First-principles data

tetragonal P<sub>4</sub>O<sub>6</sub>S<sub>4</sub> (I-4c2) by r2SCAN+D4 -> density 2.15 g/cm³, energy above competing phases 27 meV/atom